Computed values

PET-OMat-S (machine-learned potential) gives NbGa12 (Im-3) a polycrystalline P-wave velocity of 3.590 km/s, a polycrystalline shear wave velocity of 1.575 km/s and a θD from elastic constants of 202.1 K.
PBEsol gives Mn1 Pt9 Ta2 (P4/mmm, #123) (with the lattice vectors of Zr2MnPt9) a bulk modulus B of 240 GPa.
r2SCAN predicts that O4 U1 Y1 (I4_1/amd, #141) (remark: doubtful) has a calculated bandgap of 0.00 eV.
v2-sregTM predicts that Al1 Ga1 Nb2 Zr2 (I4mm, #107) has an average DOS within approximately ±0.4 eV of the Fermi level of 0.862 states/eV per atom.
SevenNet-0 (machine-learned potential) predicts that Sc2 Se1 Si1 (R-3m, #166) (+3% axial strain along [11-20] at fixed cross-section) has an E(ε) − E(0) of 5.775 meV atom⁻¹ and a stress along the uniaxial loading direction (positive for tension) of 2.943 GPa.
LDA predicts that ordered In0.5Al0.5N (C2/m, #12) (remark: doubtful: it includes the strain energy of another functional's geometry) has a ΔEf of -0.64 eV/atom.
HSE06 gives Cu3 Mn1 Ni1 Pd4 (Fmm2, #42) (6 GPa) an average DOS within approximately ±0.2 eV of the Fermi level of 0.237 states/eV per atom, a spin polarisation of the electronic states near the Fermi level of -11.20 % and a max. atomic spin moment ms of 4.181 Bohr magnetons.
PBEsol predicts that Ge1 O3 Ti1 (P4mm, #99) (12 GPa) has a hole effective mass (harmonic mean over directions) of 0.511 m₀.
HSE06 predicts that K1 O6 Rb1 U2 (Fm-3m, #225) (ε_[111] = +1%, uniaxial) (remark: doubtful: the result may have an error that comes from the set-up or the analysis) has a median ħω of optical transitions of 10.37 eV.
r2SCAN gives TlNO2 (thallium nitrite) (P3_121, #152) (+1.2% (0001) biaxial strain) an effective mass of electrons of 1.13 m₀.
r2SCAN predicts that Al2 Ca6 O1 (Fm-3m, #225) has an average DOS within approximately ±0.2 eV of the Fermi level of 1.011 states/eV per atom, a C11 of 31.23 GPa, a C12 of 41.38 GPa and a C44 of 35.81 GPa.
HSE06 gives BaGe2Te3 (P-3m1) (on the lattice of BaSn2Te3) (remark: doubtful) a hole effective mass (harmonic mean over directions) of 0.588 m₀.